{"formula": "tetragonal Cs2Si2Se5", "sg": "I-42m", "xc": "HSEsol", "magnetic moment [μB/atom]": 0.00}
{"formula": "orthorhombic Pd2Tl", "sg": "Pnma", "xc": "r²SCAN", "magnetic moment [μB/atom]": 0.00}
{"formula": "Mn4Fe2Zn", "sg": "I4/mmm", "xc": "r²SCAN", "magnetic moment [μB/atom]": 0.85}
{"formula": "HfCoZnAl4", "sg": "P4/mmm", "xc": "r²SCAN", "magnetic moment [μB/atom]": 0.00}
{"formula": "monoclinic BiMgO2Br", "sg": "P2_1/m", "xc": "vdW-DF3-opt2", "magnetic moment [μB/atom]": 0.00}
{"formula": "orthorhombic Th3Mn2Co2Si4", "sg": "Immm", "xc": "r²SCAN", "magnetic moment [μB/atom]": 0.00}
{"formula": "rhombohedral europium oxyhydroxide", "sg": "R-3m", "xc": "GGA-PBE", "magnetic moment [μB/atom]": 1.50}
{"formula": "TaMnFe", "sg": "Imma", "xc": "r²SCAN", "magnetic moment [μB/atom]": 1.25}
{"formula": "tetragonal potassium hexabromoplatinate", "sg": "P4/mnc", "xc": "GGA-PBE", "magnetic moment [μB/atom]": 0.00}
{"formula": "orthorhombic Mg2MoO4", "sg": "Cmmm", "xc": "r2SCAN+U", "magnetic moment [μB/atom]": 0.00}
{"formula": "cubic Lu3BiN", "sg": "Pm-3m", "xc": "GGA-PBE", "magnetic moment [μB/atom]": 0.00}
{"formula": "monoclinic NiTeO4", "sg": "P2_1/c", "xc": "r²SCAN", "magnetic moment [μB/atom]": 0.00}
{"formula": "tetragonal BaSrCo2O5", "sg": "P4/mmm", "xc": "r2SCAN+U", "magnetic moment [μB/atom]": 0.00}
{"formula": "orthorhombic ordered MoSI0.5Cl0.5", "sg": "Imm2", "xc": "HSE06+D3", "magnetic moment [μB/atom]": 0.00}
{"formula": "trigonal Rb4Cu2Sb3Te8", "sg": "P-3m1", "xc": "r²SCAN", "magnetic moment [μB/atom]": 0.00}
{"formula": "A15 V3Au", "sg": "Pm-3n", "xc": "GGA-PBE", "magnetic moment [μB/atom]": 0.24}
{"formula": "tetragonal Ba2TeBrCl2", "sg": "I4/mmm", "xc": "r²SCAN", "magnetic moment [μB/atom]": 0.00}
{"formula": "monoclinic Ca2Ir2Si", "sg": "C2/c", "xc": "r²SCAN", "magnetic moment [μB/atom]": 0.00}
{"formula": "triclinic Pb2VO2F5", "sg": "P-1", "xc": "GGA-PBE", "magnetic moment [μB/atom]": 0.00}
{"formula": "PaU3Sb5", "sg": "P63/mcm", "xc": "r2SCAN+rVV10", "remark": "the magnetic order is undecided", "magnetic moment [μB/atom]": 0.37}
{"formula": "RbNaAu5", "sg": "R-3m", "xc": "r²SCAN", "magnetic moment [μB/atom]": 0.00}
{"formula": "trigonal CaIr2P2", "sg": "P3_121", "xc": "r²SCAN", "magnetic moment [μB/atom]": 0.00}
{"formula": "orthorhombic ordered K0.5Li0.5YSe2", "sg": "Cmcm", "xc": "r2SCAN+rVV10", "magnetic moment [μB/atom]": 0.00}
{"formula": "monoclinic NaCuFeF6", "sg": "C2", "xc": "r²SCAN", "magnetic moment [μB/atom]": 0.44}
{"formula": "orthorhombic CdNiVO4", "sg": "Imma", "xc": "r²SCAN", "magnetic moment [μB/atom]": 0.43}
{"formula": "CsTlBr3", "sg": "Fm-3m", "xc": "r2SCAN+rVV10", "magnetic moment [μB/atom]": 0.00}
{"formula": "rhombohedral phosphorus tribromide", "sg": "R-3", "xc": "r2SCAN+D4", "magnetic moment [μB/atom]": 0.00}
{"formula": "triclinic Cu5O2(SeO3)2Cl2", "sg": "P-1", "xc": "r²SCAN", "magnetic moment [μB/atom]": 0.00}
{"formula": "tetragonal LaBiO2I2", "sg": "P4mm", "xc": "HSE06+D3", "magnetic moment [μB/atom]": 0.00}
{"formula": "monoclinic Mn4AsBr5", "sg": "C2", "xc": "r2SCAN+U+rVV10", "magnetic moment [μB/atom]": 0.00}
{"formula": "rhombohedral Rb2Pt3Se4", "sg": "R-3m", "xc": "HSEsol", "magnetic moment [μB/atom]": 0.00}
{"formula": "hexagonal LiTc", "sg": "P-6m2", "xc": "r²SCAN", "magnetic moment [μB/atom]": 0.00}